* Ba2GaGeN (P21/m, No. 11): r2SCAN meta-GGA formation energy -0.66 eV per atom
* HfCuGa (P63/mmc, No. 194): r²SCAN+rVV10 formation energy -0.43 eV per atom
* Ca2NdTaO6 (Pc): HSE06 hybrid DFT formation energy -3.24 eV per atom
* HgTe (mercury telluride) (F-43m, No. 216): HSE06+D3 formation energy -0.20 eV per atom [measured: formation enthalpy -7.6 kcal/mol (298 K)]
* TlLaSe2 (R-3m, No. 166): r²SCAN+rVV10 formation energy -1.65 eV per atom
* Nb6RhPd (P4/mmm, No. 123): r2SCAN meta-GGA formation energy -0.13 eV per atom
* Zn2V4O9 (C2/c, No. 15): r²SCAN+U formation energy -2.27 eV per atom
* cubic cesium lead fluoride: r²SCAN+rVV10 formation energy -2.73 eV per atom
* Mg2ScCr3S8 (R-3m, No. 166): r²SCAN+rVV10 formation energy -1.44 eV per atom
* AuInSe2 (I-42m, No. 121): r2SCAN meta-GGA formation energy -0.47 eV per atom
* Ca2RuIrO6 (P21/c, No. 14): r2SCAN meta-GGA formation energy -1.99 eV per atom
* MgMo2O4 (I-4m2, No. 119): r2SCAN meta-GGA formation energy -2.10 eV per atom
* SbTe5 (P2/m, No. 10): optB86b-vdW formation energy -0.01 eV per atom
* anti-CdI2-type silver subfluoride: r2SCAN meta-GGA formation energy -0.85 eV per atom [measured: formation enthalpy -0.732 eV/atom]
* Cs2SnSe3 (C2/m, No. 12): r²SCAN+rVV10 formation energy -1.11 eV per atom
* B20 TcSi: r2SCAN meta-GGA formation energy -0.52 eV per atom
* RaSi2O5 (C2/c): r2SCAN meta-GGA formation energy -3.14 eV per atom
* Ni3Au4 (I4/mmm, No. 139): r2SCAN meta-GGA formation energy 0.09 eV per atom
* ZnIn2SnAs4 (I-42m, No. 121): r²SCAN+rVV10 formation energy -0.30 eV per atom
* W5N6 (P63/mcm, No. 193): HSE06 hybrid DFT formation energy -0.23 eV per atom
* Cu2SiO3 (Cmc21, No. 36): r2SCAN meta-GGA formation energy -1.62 eV per atom
* Ba4RhO6 (I4/mmm, No. 139): r2SCAN meta-GGA formation energy -2.37 eV per atom
* SrCaTi2Ge2O10 (P21, No. 4): r²SCAN+rVV10 formation energy -2.92 eV per atom
* MgBeTe2 (I-42d, No. 122): r2SCAN meta-GGA formation energy -0.72 eV per atom